First-principles data

According to r2SCAN+rVV10, the etch step (*O)3SiH + HCl(g) → (*O)2SiHCl + *OH (HCl breaking the Si-O back bond) on (101) surface of α-cristobalite SiO$_{2}$ with a single-silanol density of 4.9 nm⁻² (cell area 1.63 nm²) (remark: not checked against measurements) has an adsorption energy before reaction (negative if bound) of -0.49 eV, a reaction energy (from the separated reactants to the product) of 0.61 eV and a reaction energy (from the separated reactants to the product, at the best site found) of 0.02 eV.
According to RPBE//r2SCAN+rVV10, the etch step (*Si)2(*SiH)SiH + CF2(g) → (*Si)(*SiH)SiH-CF2-*Si (CF2 inserting into the Si-Si back bond) on Si(100)-(2×1) slab fully H-capped at the dimers, one H per dimer atom (1.18 nm² supercell) (remark: not checked against measurements) has an adsorption energy before reaction (negative if bound) of 0.19 eV and a reaction energy (from the separated reactants to the product) of -0.94 eV.
According to HSE06-D3(BJ)//r2SCAN+rVV10 with a ωB97M-V cluster correction, the etch step (*Ge)(*GeH)(*Si)SiH + HCl(g) → (*GeH)(*Si)SiHCl + *GeH (HCl breaking the Si-Ge back bond) on Si$_{0.5}$Ge$_{0.5}$(100)-2×1 with one H saturating the dangling bond of each dimer atom (target Si bound before the step to H at 1.49 Å, another Si at 2.36 Å and two Ge neighbours at 2.40 and 2.45 Å, 2.40 Å bond severed, in-plane cell area 1.22 nm²) (remark: not checked against measurements; one random arrangement of the alloy) has an adsorption energy before reaction (negative if bound) of -0.21 eV and a reaction energy (from the separated reactants to the product) of -0.12 eV.
According to r2SCAN+rVV10, the ligand transfer F* + Hacac → acac* + HF, which hands acac to a top Al atom (originally bonded to 2 O and 2 F) on amorphous Al$_{2}$O$_{3}$ with 7.2 F/nm² (1.11 nm² supercell) (remark: not checked against measurements; one patch of a glass that a learned potential made; the surface is metastable, as it has a lower form) has an adsorption energy before reaction (negative if bound) of -1.75 eV, a reaction energy (from the separated reactants to the separated products) of -0.52 eV, a reaction energy (from the separated reactants to the adsorbed products, before desorption) of -0.54 eV, a desorption energy of the gaseous product of 0.02 eV and a reaction energy (from the separated reactants to the separated products, in the surface's lowest form found) of -0.71 eV.
According to RPBE//r2SCAN+rVV10, the reaction C2H2(g) → C2H2* (addition to dangling bonds; one C atom bonds to each site) at neighbouring atoms of two dimers in one row (bare Ge and bare Ge) on clean Ge(001)-2×1 (2.56 nm² cell) (remark: not checked against measurements) has an adsorption energy before reaction (negative if bound) of 0.01 eV and a reaction energy (from the separated reactants to the product) of 0.45 eV.
According to HSE06-D3(BJ)//r2SCAN+rVV10, the reaction AlCl3(g) → AlCl2* + Cl* (dissociative adsorption; AlCl2 goes to the C atom and Cl to the Si atom) at an atom of a step's edge and the lower terrace's nearest (bare C and bare Si) on 4H-SiC(0001) with bilayer-height steps and H termination away from the reaction site (2.62 nm² supercell) (remark: not checked against measurements) has an adsorption energy before reaction (negative if bound) of -4.18 eV.
According to HSE06-D3(BJ)//r2SCAN+rVV10, the reaction N-AlEt2* + NH3 → N-AlEt(NH2)* + C2H6 (co-reactant's ligand exchange; following N-H* + AlEt3 → N-AlEt2* + C2H6; the grafted Al is bonded to one N and two NH2 of the surface) on β-Si3N4(0001) with 6.0 NH2 and 6.0 NH per nm² (1.50 nm² cell) (remark: not checked against measurements) has an adsorption energy before reaction (negative if bound) of -0.34 eV, a reaction energy (from the separated reactants to the separated products) of -0.94 eV, a reaction energy (from the separated reactants to the separated products, at the best site found) of -1.18 eV, a reaction energy (from the separated reactants to the adsorbed products, before desorption) of -1.20 eV and a desorption energy of the gaseous product of 0.26 eV.
According to rev-vdW-DF2//r2SCAN+rVV10, the reaction Si2H6(g) → SiH3* + SiH3* (dissociative adsorption; SiH3 goes to the Si atom and SiH3 to the Ge atom) at the two atoms of one dimer (bare Si and bare Ge) on hydrogen-covered Si$_{0.75}$Ge$_{0.25}$ (001) surface with 2×1 periodicity, apart from the reaction site, with in-plane lattice constrained to silicon (ε = −1.0%) (2.36 nm² supercell) (remark: not checked against measurements; one random arrangement of the alloy) has an adsorption energy before reaction (negative if bound) of -0.43 eV and a reaction energy (from the separated reactants to the product) of -2.12 eV.
According to ωB97M-V//r2SCAN+rVV10, the reaction O-H* + MoO2Cl2 → O-MoO2Cl* + HCl (first ligand exchange) on amorphous HfO2 with 6.7 OH per nm² (1.19 nm² cell) (remark: not checked against measurements; one patch of a glass that a learned potential made) has an adsorption energy before reaction (negative if bound) of -1.87 eV and a reaction energy (from the separated reactants to the separated products, at the best site found) of -1.21 eV.